DFT results

## BiAs7S12 [Pm], on the lattice of BiAs7Se12
LC-ωPBE results
calculated minimum direct energy gap: 5.728 eV